{"compound": "bare CoSi2(111), ending in a Si-Co-Si trilayer", "system": "ordered monolayer of the amine C18H39N (R-NH2 → RNH2*, R = octadecyl), 4.1 molecules/nm², 2 per cell", "method": "rev-vdW-DF2", "remark": "this kind of calculation missed its lab check; such changes were mostly too negative; not every molecule is bonded to the surface", "change in work function on coating [eV]": -2.41}
{"compound": "hexagonal BN", "system": "O–O complex (O_{N}–O_{N}), at the measured lattice, charge -1, C1 symmetry, atom: the defect's O with the shorter distance to its nearest B, with 2 B as neighbours", "method": "r2SCAN", "single-atom (Einstein) wavenumber (stiffest axis, with all other atoms held) [cm-1]": 959, "single-atom (Einstein) wavenumber (middle axis, with all other atoms held) [cm-1]": 687, "single-atom (Einstein) wavenumber (softest axis, with all other atoms held) [cm-1]": 322}
{"compound": "Al1 P1", "space_group": "No. 216", "system": "Cu on Al's site at the Al core of the 30° Shockley partial, Burgers vector 1/6⟨112⟩, line along ⟨110⟩, glide plane (111), core structure: glide set, with its core atoms paired along the line, one defect per 15.5 Å of line", "method": "r2SCAN", "distance from Cu to its nearest atom (in the bulk, charge -1) [Å]": 2.31, "Löwdin charge of Cu (in the bulk, charge -1) [e]": 0.86, "Hirshfeld moment of Cu (in the bulk, charge -1) [μB]": 0.32}
{"compound": "the reaction CH3* → CH2* + H* on Si-terminated IrSi(011) (axes b < a < c) precovered with 8.9 CH3 per nm²", "system": "1.57 nm² cell", "method": "harmonic transition-state theory on r2SCAN+rVV10//rev-vdW-DF2", "remark": "the same calculation in rev-vdW-DF2 missed its lab check on clean surfaces' barriers; the layer has a lower arrangement that the search missed", "log10 of the forward rate constant in s⁻¹ (200 °C)": 9.3, "log10 of the forward rate constant in s⁻¹ (300 °C)": 10.0, "log10 of the forward rate constant in s⁻¹ (400 °C)": 10.4, "log10 of the backward rate constant in s⁻¹ (300 °C, per site at unit coverages)": 4.0}
{"compound": "gaseous MoO2Cl2(OMe2)", "system": "name: dichloro(dimethyl ether)dioxomolybdenum", "method": "binary-encounter-Bethe (BEB) theory on G0W0 levels//ωB97X-D3(BJ)", "remark": "not checked against measurements", "total electron-impact ionization cross section at 100 eV [Å²]": 21.2, "total electron-impact ionization cross section at 200 eV [Å²]": 17.4, "total electron-impact ionization cross section at 500 eV [Å²]": 10.4, "total electron-impact ionization cross section at 1000 eV [Å²]": 6.38}
{"compound": "free-standing (101) slab of polar orthorhombic (Pca21) HfO2 with 8 cation layers", "system": "spontaneous polarization along c, positive termination takes up 1 NH2⁻ and negative termination 1 H⁺, both per 36 Å²", "method": "PBEsol on r2SCAN+rVV10 geometries", "remark": "not checked against measurements; the bare film is only metastable", "energy change from the bare film (per pair of charges put on the faces, taking up NH3, negative if favorable) [eV]": -2.648}
{"compound": "tetragonal P4mm PbZr0.5Ti0.5O3(001) ferroelectric capacitor with V(001) electrodes under short-circuit boundary conditions", "system": "17 cation planes thick, ending in PbO, ordered alloy, bcc V strained to fit the film, single domain", "method": "LDA on r2SCAN+rVV10 geometries", "remark": "not checked against measurements; the electrode is strained by up to 5.3%; an interface reacted", "out-of-plane electric field in the film (negative if it opposes the polarization) [MV/cm]": -0.9}
{"compound": "Al1 N1", "system": "Ti–Zr complex (Ti_{Al}–Zr_{Al}), charge -1, spin 1/2, about Cs symmetry, nucleus: Al with 4 N at 1.80 to 1.91 Å, 3.19 Å from the atom with the most spin, mean of 2 alike", "method": "HSE06", "remark": "the ground state is unsure", "quadrupole coupling eQVzz/h of ²⁷Al [MHz]": -4.80, "field-gradient asymmetry η": 0.76, "net spin on the atom (in its Voronoi cell) [electrons]": 0.008, "net s spin on the atom (in its PAW sphere) [electrons]": 0.002, "net p spin on the atom (in its PAW sphere) [electrons]": 0.003, "net d spin on the atom (in its PAW sphere) [electrons]": 0.001}
{"compound": "reaction N2H4* → 2 NH2* on Rh(211) precovered with 1.7 (MeCp) per nm²", "system": "A = 1.78 nm²", "method": "harmonic transition-state theory on optB88-vdW//rev-vdW-DF2", "remark": "the same calculation in rev-vdW-DF2 missed its lab check on clean surfaces' barriers; the layer has a lower arrangement that the search missed", "log10 of the forward rate constant in s⁻¹ (200 °C)": 9.5, "log10 of the forward rate constant in s⁻¹ (300 °C)": 10.1, "log10 of the forward rate constant in s⁻¹ (400 °C)": 10.6, "log10 of the backward rate constant in s⁻¹ (300 °C, per site at unit coverages)": -10.6}
{"compound": "gaseous Te(NEt2)(OH)", "system": "name: (diethylamido)(hydroxo)tellurium", "method": "ωB97M-V//ωB97X-D3(BJ)", "remark": "not checked against measurements", "vertical ionization energy [eV]": 8.04, "adiabatic electron affinity [eV]": 0.61, "anion vertical detachment energy [eV]": 2.18}
{"compound": "monoclinic ZrO2", "space_group": "No. 14", "system": "Cu substitutional on Zr (Cu_{Zr}), net spin moment: 1 μB for charge 0, 0 μB for charge -1", "method": "HISS", "remark": "the spin is unsure; a lower electronic state was found; such values missed their lab check", "vertical emission energy if radiative (electron capture at charge 0) [eV]": 2.91, "vertical photoionization energy (electron release from charge -1) [eV]": 5.98}
{"compound": "the reaction Ir(CH2CHCH2)3* + O* → Ir(CH2CHCH2)2* + CH2CH(CH2)O* on Ir(211) precovered with 7.7 O per nm²", "system": "1.82 nm² cell", "method": "rev-vdW-DF2", "remark": "the barrier may be too low, as DFT didn't follow the whole path; DFT didn't follow the whole path", "Ir-C distance in the transition state (breaking bond) [Å]": 2.20, "C-O distance in the transition state (forming bond) [Å]": 2.19, "magnitude of the transition state's imaginary frequency (rigid slab) [cm-1]": 118, "net Bader charge on the adsorbate in the transition state [e]": -0.20, "zero-point correction to the forward barrier [eV]": -0.09}